Calculated properties

PBE run on cristobalite-type BPO4 in I-4, -3% biaxial strain in the (001) plane finished: strain along the (001) plane normal = 1.691 %
PW91 run on Ge6STe5 in P1 finished: hole effective mass (harmonic mean over directions) = 0.159 m_e
r2SCAN run on vanadium platinum silicide (VPt2Si3) in Pmc21, ε_biax = -1.2% in the (001) plane finished: density of states N(E) averaged over approximately EF ± 0.4 eV = 0.315 states/eV per atom, strain energy Es = 5.024 meV per atom, ⟨σ∥⟩ (tension positive) = -4.733 GPa
MACE-MPA-0 (machine-learned potential) run on GaAlAsSb in R3m finished: Hill shear modulus = 26.57 GPa, VRH-averaged elastic modulus E = 68.53 GPa, elastic tensor component C11 = 95.07 GPa, elastic tensor component C12 = 35.19 GPa, elastic tensor component C13 = 30.08 GPa, elastic tensor component C33 = 107.3 GPa